- gas-phase reaction WO2Br2 + H2 → WO2HBr + HBr: transition-state theory on ωB97M-V//PBE0-D3(BJ) (remark: not checked against measurements) decadic logarithm of the rate per molecule (s⁻¹) at T = 200 °C with 100 Pa of the co-reactant -12.1, decadic logarithm of the rate per molecule (s⁻¹) at T = 300 °C with 100 Pa of the co-reactant -9.2, decadic logarithm of the rate per molecule (s⁻¹) at T = 400 °C with 100 Pa of the co-reactant -7.2
- gaseous SnF(NH2)2⁻, singlet, anion of: diamidofluorotin: ωB97X-D3(BJ) internuclear separation R(Sn–F) 2.054 Å, central atom–ligand distance d(Sn–N) 2.114 Å, angle between the Sn–F and Sn–N bonds 95 deg, nitrogen–tin–nitrogen angle 92 deg